First-principles data

the gas-phase dissociative ionization e⁻ + RhCl(OH) → Rh(OH)⁺ + Cl + 2 e⁻ was studied in CCSD(T)//ωB97X-D3(BJ) (remark: not checked against measurements; a ground state's spin is unsure), where its thermochemical threshold energy at 0 K equals 11.90 eV.

Within ωB97M-V//ωB97X-D3(BJ), the gas-phase ion-pair formation e⁻ + TaCl4(NEt2) → TaCl4⁻ + NEt2⁺ (rearranged) + e⁻ (remark: not checked against measurements; a ground state's spin is unsure) is found to have a thermochemical threshold energy at 0 K of 6.38 eV.

Within ωB97M-V//ωB97X-D3(BJ), the gas-phase ion-pair formation e⁻ + Mo(EtCp)(NO) → Mo(EtCp)⁺ (rearranged) + NO⁻ + e⁻ (remark: not checked against measurements; a ground state's spin is unsure) is found to have a thermochemical threshold energy at 0 K of 8.63 eV.

the gas-phase DEA reaction Si2H6 + e⁻ → Si2H5 + H⁻ was studied in CCSD(T)//ωB97X-D3(BJ) (remark: not checked against measurements), where its thermochemical threshold energy at 0 K equals 3.05 eV.